Ti3Pt2NiSi3 (P3m1)
functional: WC
remark: doubtful: it includes the strain energy of another functional's geometry
formation energy: -0.89 eV/atom

PdNiInBi (P4mm, No. 99)
functional: LDA
remark: doubtful: it includes the strain energy of another functional's geometry
formation energy: -0.04 eV/atom

La2AsN (P4/mmm, No. 123)
functional: PBEsol+D3(BJ)
formation energy: -1.12 eV/atom

NbSSe (P3m1, No. 156)
functional: LDA
remark: doubtful: it includes the strain energy of another functional's geometry
formation energy: -1.11 eV/atom

Ca2WTiO6 (C2/m, No. 12)
functional: HSE06
formation energy: -2.76 eV/atom

HfNbGaC (Pm, No. 6)
functional: LDA
remark: doubtful: it includes the strain energy of another functional's geometry
formation energy: -0.72 eV/atom

ZrRuCoGa (P-42m, No. 111)
functional: r2SCAN
remark: doubtful: it includes the strain energy of another functional's geometry
formation energy: -0.53 eV/atom

KRbCd2Sb2Cl12 (C2, No. 5)
functional: PBEsol
formation energy: -1.24 eV/atom

HfMo3Se2Te6 (P3m1, No. 156)
functional: LDA
remark: doubtful: it includes the strain energy of another functional's geometry
formation energy: -0.47 eV/atom

SrPb5Se6 (C2/m, No. 12)
functional: vdW-DF2
remark: doubtful: it includes the strain energy of another functional's geometry
formation energy: -0.92 eV/atom

La2GaAl2Sn (P-6m2), P-6m2 order with 62% unlike pairs
functional: PBEsol
formation energy: -0.63 eV/atom

CaTa7O9 (P4/mmm)
functional: PBEsol
formation energy: -2.32 eV/atom

HfZn3AlGa2 (C2/c)
functional: r2SCAN+SOC
remark: doubtful: it includes the strain energy of another functional's geometry
formation energy: -0.18 eV/atom

La2TiN2S2 (I4/mmm, No. 139)
functional: PBEsol
formation energy: -1.99 eV/atom

Cd4Be3S6Se (R3m)
functional: PBEsol
formation energy: -0.65 eV/atom

YSc2ZnN (P4/mmm, No. 123)
functional: HSE06
formation energy: -0.99 eV/atom